DFT results

PBEsol gives Rb2Pb3Te5 in C2/m a formation energy of -0.46 eV atom⁻¹.

r2SCAN gives Hf6RhGa2 in P-62m a mean atomic volume of 19.5 Å3/atom.

PBEsol predicts that In₈Rh₄Pd₂SrBa in P2/m, No. 10 has a mean atomic volume of 21.7 Å3/atom.

SCAN+rVV10 gives MnScAsO in P4/nmm, No. 129 (AFM ↑↓↑↓) a magnetization M of 0.00 μB/atom.

r2SCAN+SOC predicts that In₂SbAl₂P₅ in I4̄m2, No. 119 has a formation energy of -0.26 eV atom⁻¹.

TASK predicts that ordered GaSe₀.₇₅S₀.₂₅ in P6₃mc, No. 186 (at 3 GPa) has a calculated E_g^dir of 2.328 eV.

PBEsol gives In4AlN4Sb in R3m (+2% biaxial strain in the (0001) plane, other dimensions held) a density of states within about 0.2 eV of the Fermi energy of 0.151 states/eV per atom, an elastic strain energy of 9.533 meV per atom and an average in-plane normal stress (+ tensile, − compressive) of 4.445 GPa.

r2SCAN predicts that NbTl₃O₄ in I4̄2m, No. 121 has a hole effective mass (harmonic mean over directions) of 0.941 m_e.

OFR2 predicts that ZrLiGe in I4/mmm has a calculated band gap of 0.00 eV.

GAM gives CoMgK₂H₆ in P3̄m1, No. 164 (at 7.5 GPa) a density of states within about 0.2 eV of the Fermi energy of 0.307 states/eV per atom.

rev-vdW-DF2 predicts that PtZrSe₃Te in Cm, No. 8 (at 1.5 GPa) has a mean atomic volume of 24.0 Å3/atom.

LDA predicts that KV2S2O in P4/mmm has a density of states within about 0.4 eV of the Fermi energy of 0.355 states/eV per atom.

r2SCAN+rVV10 predicts that C₁₂H₃₆Br₂P₄Tc in I4̄2m, No. 121 (at 2 GPa) has a magnetization M of 0.02 μB/atom.

HSE06+D3(BJ) predicts that Nb₂FeS₆ in Cc, No. 9 has a highest spin moment of any atom of 2.046 μ_B.

r2SCAN+D4 predicts that AgMgCl₃ in P3̄1m, No. 162 (remark: doubtful: it includes the strain energy of another functional's geometry) has a formation energy of -1.55 eV atom⁻¹.

rev-vdW-DF2 gives Pd₃Fe₅Mn₂ in P2/m, No. 10 (remark: doubtful) a magnetization M of 0.91 μB/atom.